Calculated properties

When transition state 2 for oxidative attack of aqueous HO2⁻ on the Si-Si bond of the Si model cluster Si(SiH3)F2-SiH3 (6 further explicit waters, etchant at 1 mol/L, multistep oxidation; at this point: H transfer) is calculated with ωB97M-V/SMD//B3LYP-D4, the Si-Si Wiberg bond order (bond to the leaving group) is 0.89, the intrinsic atomic orbital charge on the central Si is 1.18 e and the intrinsic atomic orbital charge on the leaving Si is 0.29 e.